Computed values

Compound & Symmetry & System & Functional & Remark & Result \\
\hline
ordered In0.5Ga0.5Se & No. 12 & - & PBEsol+D3 & - & hole effective mass (harmonic mean over directions) 0.215 m₀ \\
ordered Sr0.5Ca1.5Ge & No. 26 & - & PET-OMat-S+D3(BJ) (machine-learned potential) & - & B_0 36 GPa \\
H2V2O5 & C2/m & (100) surface, 6.0 Å film & GAM & - & N(E) within ~0.2 eV of E_F 0.365 states/eV per atom; spin polarisation near the Fermi level 100 %; maximum local spin moment 1.117 μB \\
K2TiBr4I2 & C2/m & - & DFT-PBEsol & - & volume per atom 33 A^3/atom \\
ordered Sn0.125Ge0.125Si0.75 & No. 156 & neutral Ge self-interstitial (Ge_i), 32-atom supercell, elemental reference states & DFT-r2SCAN & - & formation energy E_f 3.7 eV \\
TaHfSSe3 & No. 156 & neutral S self-interstitial (S_i), simulation box of 24 atoms & HSE06+D3(BJ) & doubtful: the average over energy may be far from the value at the Fermi level itself, and can even change the other way & N(E) within ~0.4 eV of E_F 0.097 states/eV per atom \\
ordered Fe2CoSn0.5Si0.5 & No. 115 & - & DFT-r2SCAN & - & magnetization M 1.5 μB per atom \\
InAl5Sb6 & P3m1 & Ge substituting for In, 1 in 4 & SevenNet-l3i5 (machine-learned potential) & - & energy of substitution 0.6 eV \\
Ga7P2As5 & No. 119 & neutral antisite Ga on the P sublattice (Ga_P), 28-atom supercell, elemental reference states & DFT-HSE06 & doubtful: it includes the strain energy of another functional's geometry & formation energy E_f 2.9 eV \\
ZnAgHf & No. 107 & neutral interstitial H (H_i), simulation box of 27 atoms & DFT-PBEsol & - & N(E) within ~0.4 eV of E_F 0.690 states/eV per atom \\
SnHf3N2 & No. 194 & - & DFT-PBEsol & - & N(E) within ~0.4 eV of E_F 0.298 states/eV per atom \\
(11-20) VHf2CN2 surface & No. 156 & thickness t = 6.3 Å & DFT-r2SCAN & - & E_surf 3.0 J m-2 \\